Cd7S3SeTe3 [R3m], neutral Te vacancy (site 3 of 3), 42-atom cell
functional: hybrid DFT (HSE06)
calculated largest spacing between adjacent energy levels near the Fermi level: 0.979 eV
calculated energy of the lowest unoccupied state relative to the highest occupied state: 0.979 eV

Cd5 Mg1 Te6 [#3], neutral magnesium on the cadmium site (site 1 of 3), 24-atom supercell
functional: DSH
calculated largest spacing between adjacent energy levels near the Fermi level: 2.249 eV
calculated energy of the lowest unoccupied state relative to the highest occupied state: 2.249 eV

Ag2 As1 Cu1 Se4 [#82], germanium substitutional on arsenic, 1-in-5 replacement
functional: hybrid DFT (HSE06)
calculated largest spacing between adjacent energy levels near the Fermi level: 0.589 eV
calculated energy of the lowest unoccupied state relative to the highest occupied state: 0.000 eV

ordered VSnS₁.₅Se₂.₅, neutral vacant sulfur site (site 2 of 3) in a sheet, 36-atom supercell
functional: hybrid DFT (HSE06)
calculated largest spacing between adjacent energy levels near the Fermi level: 0.873 eV
total magnetic moment per cell: 8 μ_B
largest atomic spin magnetic moment: 1.706 μ_B

Cd2SSe [P-1], neutral Cd vacancy (next to 2 S and 4 Se), 36-atom cell
functional: SG4
calculated largest spacing between adjacent energy levels near the Fermi level: 0.233 eV
calculated energy of the lowest unoccupied state relative to the highest occupied state: 0.000 eV

2H-YCuO2 [P63/mmc]
functional: HSE03
calculated largest spacing between adjacent energy levels near the Fermi level: 3.736 eV
calculated energy of the lowest unoccupied state relative to the highest occupied state: 3.736 eV
measured: YCuO2 (phase not stated): optical gap = 3.5 eV

Ca1 Mg1 O8 S2 [#164], gold substitutional on magnesium, 1-in-6 replacement
functional: revM06
remark: doubtful
calculated largest spacing between adjacent energy levels near the Fermi level: 4.365 eV

In3GaSeS3 [Pm], Sn substituting for In (next to 1 In and 3 S), 1 in 12
functional: hybrid DFT (HSE06)
remark: doubtful: the cells may be in different spin or electronic states, so their differences needn't come from the stated change
calculated largest spacing between adjacent energy levels near the Fermi level: 1.558 eV
calculated energy of the lowest unoccupied state relative to the highest occupied state: 0.000 eV